Relaxed structures from a DFT study of O3 adsorbed on Ru(0001) precovered with 1.3 dmpd per nm²

They can include metastable forms and reference structures, such as a clean host or a free molecule. Learned potentials proposed many of the starting structures, and made any amorphous part.

A slab (C14H22O3Ru100), relaxed in rev-vdW-DF2 with the first 50 atoms held:
139
Lattice="13.5531 0 0 -6.7765 11.7373 0 0 0 25" pbc="T T F"
Ru 0 1.565 6
Ru 2.711 1.565 6
Ru 5.421 1.565 6
Ru 8.132 1.565 6
Ru 10.842 1.565 6
Ru -1.355 3.912 6
Ru 1.355 3.912 6
Ru 4.066 3.912 6
Ru 6.777 3.912 6
Ru 9.487 3.912 6
Ru -2.711 6.26 6
Ru 0 6.26 6
Ru 2.711 6.26 6
Ru 5.421 6.26 6
Ru 8.132 6.26 6
Ru -4.066 8.607 6
Ru -1.355 8.607 6
Ru 1.355 8.607 6
Ru 4.066 8.607 6
Ru 6.776 8.607 6
Ru -5.421 10.955 6
Ru -2.711 10.955 6
Ru 0 10.955 6
Ru 2.711 10.955 6
Ru 5.421 10.955 6
Ru 1.355 0.782 8.138
Ru 4.066 0.782 8.138
Ru 6.777 0.782 8.138
Ru 9.487 0.782 8.138
Ru 12.198 0.782 8.138
Ru 0 3.13 8.138
Ru 2.711 3.13 8.138
Ru 5.421 3.13 8.138
Ru 8.132 3.13 8.138
Ru 10.843 3.13 8.138
Ru -1.355 5.477 8.138
Ru 1.355 5.477 8.138
Ru 4.066 5.477 8.138
Ru 6.777 5.477 8.138
Ru 9.487 5.477 8.138
Ru -2.711 7.825 8.138
Ru 0 7.825 8.138
Ru 2.711 7.825 8.138
Ru 5.421 7.825 8.138
Ru 8.132 7.825 8.138
Ru -4.066 10.172 8.138
Ru -1.355 10.172 8.138
Ru 1.355 10.172 8.138
Ru 4.066 10.172 8.138
Ru 6.777 10.172 8.138
Ru 4.073 3.917 10.231
Ru -2.705 10.951 10.244
Ru -0.01 1.566 10.267
Ru 2.713 1.574 10.263
Ru 5.413 1.559 10.275
Ru 8.127 1.557 10.278
Ru 10.843 1.561 10.272
Ru -1.362 3.914 10.28
Ru 1.359 3.903 10.276
Ru 6.785 3.918 10.275
Ru 9.482 3.914 10.266
Ru -2.704 6.252 10.255
Ru -0.001 6.261 10.291
Ru 2.715 6.254 10.277
Ru 5.417 6.262 10.284
Ru 8.13 6.264 10.278
Ru -4.068 8.606 10.27
Ru -1.344 8.608 10.274
Ru 1.358 8.604 10.277
Ru 4.066 8.608 10.275
Ru 6.771 8.606 10.273
Ru -0.003 10.946 10.279
Ru 2.714 10.949 10.284
Ru -5.423 10.954 10.282
Ru 5.419 10.95 10.279
Ru 1.304 0.789 12.342
Ru 6.794 0.766 12.326
Ru 12.235 0.758 12.335
Ru 0.001 3.12 12.327
Ru 5.449 3.129 12.341
Ru 8.104 3.095 12.346
Ru 1.326 5.481 12.331
Ru 6.755 5.49 12.327
Ru -2.7 7.811 12.341
Ru 0.018 7.827 12.339
Ru 2.711 7.823 12.338
Ru 5.414 7.816 12.336
Ru 1.36 10.168 12.338
Ru 4.073 10.162 12.343
Ru 6.769 10.168 12.335
Ru 9.478 0.745 12.354
Ru 2.698 3.143 12.427
Ru 10.841 3.092 12.417
Ru -1.3 5.47 12.352
Ru 4.064 5.5 12.359
Ru 9.444 5.505 12.434
Ru 8.119 7.857 12.351
Ru -1.319 10.135 12.358
Ru -4.091 10.167 12.35
Ru 4.094 0.747 12.455
C 9.506 2.514 14.14
C 4.062 3.708 14.104
C -3.976 7.024 14.108
C -2.757 10.932 14.075
H 8.473 2.972 14.299
H 5.11 3.263 14.264
H -2.957 7.501 14.324
H -3.763 10.431 14.316
C 3.003 1.423 14.377
C 10.602 4.782 14.363
H -1.932 10.26 14.437
H 2.014 0.927 14.534
C 10.643 3.331 14.548
H -1.96 5.28 14.519
H 8.776 7.686 14.513
C 4.159 0.569 14.571
H 9.486 1.501 14.594
C 2.947 2.879 14.552
H 4.08 4.726 14.554
C 9.447 5.635 14.562
H 6.242 0.409 15.118
H 7.37 5.78 15.134
H 11.873 1.701 15.271
H 1.729 4.494 15.329
H -0.951 3.325 15.432
C 5.311 0.875 15.484
C 11.662 2.759 15.492
H 1.03 2.86 15.527
C 1.963 3.439 15.542
C 8.309 5.325 15.493
H 5.491 1.946 15.624
H 8.136 4.256 15.654
H 5.101 0.45 16.483
H 11.286 2.828 16.53
H 8.529 5.767 16.483
H 2.389 3.377 16.561
O 5.822 3.813 16.758
O 7.626 2.497 16.888
O 6.697 3.186 17.525

A slab (C14H22O3Ru100, net moment 0.6 μB), relaxed in rev-vdW-DF2 with the first 50 atoms held:
139
Lattice="13.5531 0 0 -6.7765 11.7373 0 0 0 25" pbc="T T F"
Ru 0 1.565 6
Ru 2.711 1.565 6
Ru 5.421 1.565 6
Ru 8.132 1.565 6
Ru 10.842 1.565 6
Ru -1.355 3.912 6
Ru 1.355 3.912 6
Ru 4.066 3.912 6
Ru 6.777 3.912 6
Ru 9.487 3.912 6
Ru -2.711 6.26 6
Ru 0 6.26 6
Ru 2.711 6.26 6
Ru 5.421 6.26 6
Ru 8.132 6.26 6
Ru -4.066 8.607 6
Ru -1.355 8.607 6
Ru 1.355 8.607 6
Ru 4.066 8.607 6
Ru 6.776 8.607 6
Ru -5.421 10.955 6
Ru -2.711 10.955 6
Ru 0 10.955 6
Ru 2.711 10.955 6
Ru 5.421 10.955 6
Ru 1.355 0.782 8.138
Ru 4.066 0.782 8.138
Ru 6.777 0.782 8.138
Ru 9.487 0.782 8.138
Ru 12.198 0.782 8.138
Ru 0 3.13 8.138
Ru 2.711 3.13 8.138
Ru 5.421 3.13 8.138
Ru 8.132 3.13 8.138
Ru 10.843 3.13 8.138
Ru -1.355 5.477 8.138
Ru 1.355 5.477 8.138
Ru 4.066 5.477 8.138
Ru 6.777 5.477 8.138
Ru 9.487 5.477 8.138
Ru -2.711 7.825 8.138
Ru 0 7.825 8.138
Ru 2.711 7.825 8.138
Ru 5.421 7.825 8.138
Ru 8.132 7.825 8.138
Ru -4.066 10.172 8.138
Ru -1.355 10.172 8.138
Ru 1.355 10.172 8.138
Ru 4.066 10.172 8.138
Ru 6.777 10.172 8.138
Ru 4.073 3.917 10.232
Ru -2.705 10.951 10.244
Ru -0.01 1.566 10.267
Ru 2.713 1.574 10.263
Ru 5.413 1.559 10.275
Ru 8.127 1.557 10.278
Ru 10.843 1.561 10.272
Ru -1.362 3.914 10.279
Ru 1.359 3.903 10.276
Ru 6.785 3.918 10.275
Ru 9.482 3.914 10.267
Ru -2.704 6.252 10.255
Ru -0.001 6.261 10.291
Ru 2.715 6.254 10.278
Ru 5.417 6.262 10.285
Ru 8.13 6.264 10.277
Ru -4.068 8.606 10.27
Ru -1.344 8.608 10.274
Ru 1.359 8.604 10.277
Ru 4.067 8.608 10.275
Ru 6.771 8.606 10.273
Ru -0.003 10.946 10.279
Ru 2.714 10.949 10.284
Ru -5.423 10.955 10.281
Ru 5.419 10.95 10.28
Ru 1.303 0.789 12.342
Ru 6.794 0.766 12.326
Ru 12.234 0.758 12.336
Ru 0.001 3.12 12.327
Ru 5.449 3.129 12.341
Ru 8.104 3.096 12.346
Ru 1.327 5.481 12.331
Ru 6.756 5.491 12.327
Ru -2.7 7.811 12.341
Ru 0.018 7.827 12.339
Ru 2.711 7.823 12.338
Ru 5.414 7.817 12.336
Ru 1.36 10.168 12.339
Ru 4.074 10.162 12.343
Ru 6.769 10.169 12.335
Ru 9.479 0.745 12.354
Ru 2.699 3.144 12.427
Ru 10.841 3.092 12.416
Ru -1.3 5.47 12.351
Ru 4.065 5.5 12.359
Ru 9.446 5.505 12.432
Ru 8.12 7.858 12.351
Ru -1.319 10.135 12.358
Ru -4.091 10.167 12.35
Ru 4.094 0.747 12.453
C 9.502 2.514 14.138
C 4.066 3.708 14.103
C -3.973 7.026 14.107
C -2.759 10.931 14.074
H 8.468 2.971 14.3
H 5.114 3.262 14.265
H -2.953 7.502 14.322
H -3.766 10.432 14.315
C 3.005 1.425 14.379
C 10.6 4.782 14.362
H -1.935 10.258 14.436
H 2.015 0.929 14.535
C 10.639 3.33 14.547
H -1.96 5.277 14.518
H 8.78 7.689 14.514
C 4.159 0.568 14.57
H 9.482 1.501 14.592
C 2.951 2.881 14.553
H 4.086 4.725 14.553
C 9.449 5.638 14.561
H 6.241 0.395 15.114
H 7.364 5.771 15.111
H 11.864 1.697 15.272
H 1.735 4.498 15.329
H -0.954 3.319 15.431
C 5.314 0.873 15.478
C 11.657 2.756 15.493
H 1.032 2.865 15.526
C 1.967 3.443 15.542
C 8.305 5.329 15.484
H 5.503 1.943 15.61
H 8.141 4.26 15.656
H 5.103 0.457 16.481
H 11.28 2.827 16.529
H 8.51 5.784 16.471
H 2.392 3.379 16.56
O 5.837 3.791 16.728
O 7.659 2.485 16.823
O 6.727 3.158 17.482
